First-principles data

crystal, space group, method, result
orthorhombic ZrNb2As, "Cmcm, #63", r2SCAN, unscreened free-electron (Drude) plasma energy 3.69 eV; unscreened plasma energy (minimum over polarisation directions) 3.53 eV; energy of the lowest-lying plasmon 19.63 eV; percentage of solar radiation absorbed by an opaque slab 45 %; visible transmittance T_vis at a film thickness of 10 nm 20 %; bandwidth of hyperbolic dispersion 0.00 eV
rhombohedral YMg2Au4In, "R-3m, #166", r2SCAN, unscreened free-electron (Drude) plasma energy 5.64 eV; energy of the lowest-lying plasmon 11.49 eV; plasmonic quality factor −ε1/ε2 at 633 nm 0.62; percentage of solar radiation absorbed by an opaque slab 29 %; visible transmittance T_vis at a film thickness of 10 nm 23 %; bandwidth of hyperbolic dispersion 0.00 eV
monoclinic LaHfAuAs3, "P2_1/m, #11", r2SCAN, unscreened free-electron (Drude) plasma energy 2.69 eV; unscreened plasma energy (minimum over polarisation directions) 2.10 eV; energy of the lowest-lying plasmon 15.90 eV; percentage of solar radiation absorbed by an opaque slab 56 %; visible transmittance T_vis at a film thickness of 10 nm 26 %; bandwidth of hyperbolic dispersion 0.00 eV
Hf2ZrNiCu2Ga3, Amm2, r2SCAN, unscreened free-electron (Drude) plasma energy 2.72 eV; unscreened plasma energy (minimum over polarisation directions) 1.93 eV; energy of the lowest-lying plasmon 16.01 eV; percentage of solar radiation absorbed by an opaque slab 45 %; visible transmittance T_vis at a film thickness of 10 nm 23 %; bandwidth of hyperbolic dispersion 0.00 eV
Mg2Ni3Ge, R-3m, r2SCAN, unscreened free-electron (Drude) plasma energy 4.00 eV; unscreened plasma energy (minimum over polarisation directions) 2.89 eV; energy of the lowest-lying plasmon 17.07 eV; plasmonic quality factor −ε1/ε2 at 633 nm 0.57; percentage of solar radiation absorbed by an opaque slab 37 %; visible transmittance T_vis at a film thickness of 10 nm 32 %
NiAuGe2, P-3m1, r2SCAN, unscreened free-electron (Drude) plasma energy 6.26 eV; unscreened plasma energy (minimum over polarisation directions) 4.74 eV; energy of the lowest-lying plasmon 17.78 eV; plasmonic quality factor −ε1/ε2 at 633 nm 0.42; percentage of solar radiation absorbed by an opaque slab 33 %; visible transmittance T_vis at a film thickness of 10 nm 25 %
orthorhombic Y2RhAu, "Amm2, #38", r2SCAN, unscreened free-electron (Drude) plasma energy 4.18 eV; unscreened plasma energy (minimum over polarisation directions) 3.38 eV; energy of the lowest-lying plasmon 12.00 eV; plasmonic quality factor −ε1/ε2 at 633 nm 0.09; percentage of solar radiation absorbed by an opaque slab 41 %; visible transmittance T_vis at a film thickness of 10 nm 27 %
rhombohedral La3Mg2Al7, "R-3m, #166", r2SCAN, unscreened free-electron (Drude) plasma energy 2.96 eV; unscreened plasma energy (minimum over polarisation directions) 2.84 eV; energy of the lowest-lying plasmon 12.91 eV; plasmonic quality factor −ε1/ε2 at 633 nm 0.09; percentage of solar radiation absorbed by an opaque slab 35 %; visible transmittance T_vis at a film thickness of 10 nm 15 %
orthorhombic NbFeGa, "Imma, #74", r2SCAN, unscreened free-electron (Drude) plasma energy 3.62 eV; unscreened plasma energy (minimum over polarisation directions) 3.51 eV; energy of the lowest-lying plasmon 18.87 eV; percentage of solar radiation absorbed by an opaque slab 43 %; visible transmittance T_vis at a film thickness of 10 nm 22 %; bandwidth of hyperbolic dispersion 0.00 eV
monoclinic BiSn4Te2Se, "P2/m, #10", r2SCAN+rVV10, unscreened free-electron (Drude) plasma energy 4.43 eV; energy of the lowest-lying plasmon 14.78 eV; plasmonic quality factor −ε1/ε2 at 633 nm 0.62; percentage of solar radiation absorbed by an opaque slab 29 %; visible transmittance T_vis at a film thickness of 10 nm 12 %; bandwidth of hyperbolic dispersion 0.00 eV
monoclinic Pd2Ag, "C2/m, #12", r2SCAN, unscreened free-electron (Drude) plasma energy 4.80 eV; unscreened plasma energy (minimum over polarisation directions) 4.24 eV; energy of the lowest-lying plasmon 7.35 eV; plasmonic quality factor −ε1/ε2 at 633 nm 0.37; percentage of solar radiation absorbed by an opaque slab 35 %; visible transmittance T_vis at a film thickness of 10 nm 26 %
Sc2Pt4GaGe, Amm2, r2SCAN, unscreened free-electron (Drude) plasma energy 3.50 eV; unscreened plasma energy (minimum over polarisation directions) 2.54 eV; energy of the lowest-lying plasmon 13.79 eV; percentage of solar radiation absorbed by an opaque slab 49 %; visible transmittance T_vis at a film thickness of 10 nm 23 %; bandwidth of hyperbolic dispersion 0.00 eV
orthorhombic Rb2Au3, "Immm, #71", r2SCAN, unscreened free-electron (Drude) plasma energy 4.03 eV; unscreened plasma energy (minimum over polarisation directions) 2.12 eV; energy of the lowest-lying plasmon 6.54 eV; percentage of solar radiation absorbed by an opaque slab 57 %; visible transmittance T_vis at a film thickness of 10 nm 43 %; bandwidth of hyperbolic dispersion 0.11 eV
trigonal La2Pd9Sn4, "P-3m1, #164", r2SCAN, unscreened free-electron (Drude) plasma energy 4.17 eV; unscreened plasma energy (minimum over polarisation directions) 2.55 eV; energy of the lowest-lying plasmon 12.01 eV; plasmonic quality factor −ε1/ε2 at 633 nm 0.75; percentage of solar radiation absorbed by an opaque slab 37 %; visible transmittance T_vis at a film thickness of 10 nm 46 %
hexagonal Y3Pd13B2, "P6/mmm, #191", r2SCAN, unscreened free-electron (Drude) plasma energy 3.89 eV; unscreened plasma energy (minimum over polarisation directions) 3.68 eV; plasmonic quality factor −ε1/ε2 at 633 nm 0.33; percentage of solar radiation absorbed by an opaque slab 38 %; visible transmittance T_vis at a film thickness of 10 nm 27 %; bandwidth of hyperbolic dispersion 0.00 eV
orthorhombic Rh5CuAl6, "Immm, #71", r2SCAN, unscreened free-electron (Drude) plasma energy 4.42 eV; unscreened plasma energy (minimum over polarisation directions) 3.54 eV; energy of the lowest-lying plasmon 19.87 eV; plasmonic quality factor −ε1/ε2 at 633 nm 0.44; percentage of solar radiation absorbed by an opaque slab 40 %; visible transmittance T_vis at a film thickness of 10 nm 40 %
orthorhombic Mg5ZrPd6, "Immm, #71", r2SCAN, unscreened free-electron (Drude) plasma energy 4.77 eV; unscreened plasma energy (minimum over polarisation directions) 4.35 eV; energy of the lowest-lying plasmon 12.27 eV; plasmonic quality factor −ε1/ε2 at 633 nm 0.60; percentage of solar radiation absorbed by an opaque slab 32 %; visible transmittance T_vis at a film thickness of 10 nm 30 %
tetragonal Rh2AuIn2, "P4/mbm, #127", r2SCAN, unscreened free-electron (Drude) plasma energy 4.40 eV; unscreened plasma energy (minimum over polarisation directions) 4.35 eV; energy of the lowest-lying plasmon 11.41 eV; plasmonic quality factor −ε1/ε2 at 633 nm 0.27; percentage of solar radiation absorbed by an opaque slab 42 %; visible transmittance T_vis at a film thickness of 10 nm 33 %
TiIr4Zn2Ga, P4/mmm, r2SCAN, unscreened free-electron (Drude) plasma energy 4.84 eV; unscreened plasma energy (minimum over polarisation directions) 4.77 eV; energy of the lowest-lying plasmon 20.02 eV; percentage of solar radiation absorbed by an opaque slab 48 %; visible transmittance T_vis at a film thickness of 10 nm 21 %; bandwidth of hyperbolic dispersion 0.00 eV
orthorhombic Sc3Ge7, "Cmmm, #65", r2SCAN, unscreened free-electron (Drude) plasma energy 4.62 eV; unscreened plasma energy (minimum over polarisation directions) 3.18 eV; energy of the lowest-lying plasmon 17.23 eV; plasmonic quality factor −ε1/ε2 at 633 nm 0.33; percentage of solar radiation absorbed by an opaque slab 32 %; visible transmittance T_vis at a film thickness of 10 nm 15 %
orthorhombic Ir3PtCu2B3, "Amm2, #38", r2SCAN, unscreened free-electron (Drude) plasma energy 4.62 eV; unscreened plasma energy (minimum over polarisation directions) 3.68 eV; energy of the lowest-lying plasmon 23.86 eV; percentage of solar radiation absorbed by an opaque slab 44 %; visible transmittance T_vis at a film thickness of 10 nm 23 %; bandwidth of hyperbolic dispersion 0.00 eV
tetragonal SmPt3B, "P4mm, #99", r2SCAN, unscreened free-electron (Drude) plasma energy 3.93 eV; unscreened plasma energy (minimum over polarisation directions) 3.82 eV; energy of the lowest-lying plasmon 14.85 eV; percentage of solar radiation absorbed by an opaque slab 41 %; visible transmittance T_vis at a film thickness of 10 nm 15 %; bandwidth of hyperbolic dispersion 0.00 eV
hexagonal ditungsten trinitride, -, r2SCAN+rVV10, unscreened free-electron (Drude) plasma energy 3.82 eV; unscreened plasma energy (minimum over polarisation directions) 2.13 eV; energy of the lowest-lying plasmon 16.09 eV; percentage of solar radiation absorbed by an opaque slab 63 %; visible transmittance T_vis at a film thickness of 10 nm 46 %; bandwidth of hyperbolic dispersion 0.00 eV
tetragonal V5MnRu4, "P4/mmm, #123", r2SCAN, unscreened free-electron (Drude) plasma energy 4.73 eV; unscreened plasma energy (minimum over polarisation directions) 3.55 eV; energy of the lowest-lying plasmon 10.83 eV; percentage of solar radiation absorbed by an opaque slab 37 %; visible transmittance T_vis at a film thickness of 10 nm 14 %; bandwidth of hyperbolic dispersion 0.00 eV
monoclinic TaMo, "P2_1/m, #11", r2SCAN, unscreened free-electron (Drude) plasma energy 6.21 eV; unscreened plasma energy (minimum over polarisation directions) 5.56 eV; energy of the lowest-lying plasmon 14.93 eV; plasmonic quality factor −ε1/ε2 at 633 nm 0.05; percentage of solar radiation absorbed by an opaque slab 36 %; visible transmittance T_vis at a film thickness of 10 nm 18 %
orthorhombic Y2CoIrAl, "Imm2, #44", r2SCAN, unscreened free-electron (Drude) plasma energy 3.38 eV; unscreened plasma energy (minimum over polarisation directions) 2.69 eV; energy of the lowest-lying plasmon 13.96 eV; percentage of solar radiation absorbed by an opaque slab 44 %; visible transmittance T_vis at a film thickness of 10 nm 26 %; bandwidth of hyperbolic dispersion 0.00 eV
ScMg2CBi, P4/mmm, r2SCAN, unscreened free-electron (Drude) plasma energy 2.17 eV; unscreened plasma energy (minimum over polarisation directions) 1.67 eV; energy of the lowest-lying plasmon 15.24 eV; percentage of solar radiation absorbed by an opaque slab 53 %; visible transmittance T_vis at a film thickness of 10 nm 19 %; bandwidth of hyperbolic dispersion 0.00 eV
tetragonal SrPdAgAs2, "P4/nmm, #129", r2SCAN, unscreened free-electron (Drude) plasma energy 3.68 eV; unscreened plasma energy (minimum over polarisation directions) 2.49 eV; energy of the lowest-lying plasmon 12.43 eV; plasmonic quality factor −ε1/ε2 at 633 nm 0.55; percentage of solar radiation absorbed by an opaque slab 46 %; visible transmittance T_vis at a film thickness of 10 nm 57 %
Sc3MgZn4, I4/mmm, r2SCAN, unscreened free-electron (Drude) plasma energy 3.49 eV; unscreened plasma energy (minimum over polarisation directions) 3.40 eV; energy of the lowest-lying plasmon 13.35 eV; percentage of solar radiation absorbed by an opaque slab 44 %; visible transmittance T_vis at a film thickness of 10 nm 28 %; bandwidth of hyperbolic dispersion 0.00 eV
tetragonal NiCu5Au4, "P4/mmm, #123", r2SCAN, unscreened free-electron (Drude) plasma energy 6.86 eV; unscreened plasma energy (minimum over polarisation directions) 6.67 eV; plasmonic quality factor −ε1/ε2 at 633 nm 0.98; percentage of solar radiation absorbed by an opaque slab 26 %; visible transmittance T_vis at a film thickness of 10 nm 35 %; bandwidth of hyperbolic dispersion 0.00 eV
tetragonal CaSc3Pt4, "P4/mmm, #123", r2SCAN, unscreened free-electron (Drude) plasma energy 6.02 eV; unscreened plasma energy (minimum over polarisation directions) 5.05 eV; energy of the lowest-lying plasmon 11.55 eV; plasmonic quality factor −ε1/ε2 at 633 nm 0.84; percentage of solar radiation absorbed by an opaque slab 34 %; visible transmittance T_vis at a film thickness of 10 nm 46 %
orthorhombic SrAu10Zn2, "Fmmm, #69", r2SCAN, unscreened free-electron (Drude) plasma energy 5.14 eV; unscreened plasma energy (minimum over polarisation directions) 4.88 eV; plasmonic quality factor −ε1/ε2 at 633 nm 1.3; percentage of solar radiation absorbed by an opaque slab 27 %; visible transmittance T_vis at a film thickness of 10 nm 34 %; bandwidth of hyperbolic dispersion 0.00 eV